Computed values

an O-vacancy defect near the SiO2/Si0.25Ge0.75(001) interface, Si0.25Ge0.75 strain-free (0.1 Å into the Si0.25Ge0.75 from interface 1, total charge 0, reaction: Si-Si + H2 → Si-H + H-Si) was studied in r2SCAN + transition-state theory with a kT/h prefactor (remark: one path at one site in one model; may include a change elsewhere in the stack; not checked against measurements), where its log10(k_rev/s⁻¹) with zero-point energy correction at 125 °C equals -11.3 and its log10(k_rev/s⁻¹) with zero-point energy correction at 400 °C equals -1.2.

CH3CHNCH3 surface species on a Ni2Al3(10-11) slab with aluminum termination was studied in detailed balance with unit sticking on rev-vdW-DF2 (remark: this method missed its lab check on binding energies), where its log10 of the desorption rate constant in s⁻¹ at 200 °C equals -5.6, its log10 of the desorption rate constant in s⁻¹ at 300 °C equals -1.4 and its log10 of the desorption rate constant in s⁻¹ at 400 °C equals 1.4.